clean (100) surface of TiN, F atom (in F4W; bonded to W, and to Ti of the surface; one of 4 alike) of the adsorbed product of the step WF5* → WF4* + F* (earlier: WF6 dissociates at its bond to F), coverage 0.86 per nm² | RPBE ΔSCF on r2SCAN+rVV10 geometries (remark: its lab check passed, but had no case like this; the product may have lower forms) | F 1s core-level binding energy relative to E$_F$ (calibrated against one experimental peak) 685.08 eV
pristine palladium (111) substrate, F atom (bonded to 3 Pd of the surface; one of 2 alike) of reacted ClF3 (split into Cl (on Pd) and 3 × F (on Pd)), coverage 0.95 per nm² | r2SCAN ΔSCF on r2SCAN+rVV10 geometries (remark: its lab check passed, but had no case like this; other products may be lower) | F 1s core-level binding energy relative to E$_F$ (calibrated against one experimental peak) 681.87 eV
bare GaAs(110), F atom (bonded to C; F-C 1.40 Å; one of 2 alike) of intact adsorbed hexafluorobutadiene, coverage 0.74 per nm² | r2SCAN ΔSCF on r2SCAN+rVV10 geometries (remark: its lab check passed, but had no case like this) | F 1s core-level binding energy (CLBE, from the surface's pre-adsorption vacuum level, aligned to one measured peak) 690.84 eV
monoclinic HfO$_2$(001) hydroxylated to 7.6 bridged OH groups/nm², F atom (in C4HF6; bonded to C; F-C 1.30 Å; one of 2 alike) of reacted hexafluorobutadiene (turned into C4HF6 (with H from the slab, on Hf and O)), coverage 0.95 per nm² | r2SCAN ΔSCF on r2SCAN+rVV10 geometries (remark: its lab check passed, but had no case like this; other products may be lower) | F 1s core-level binding energy (CLBE, from the surface's pre-adsorption vacuum level, aligned to one measured peak) 694.15 eV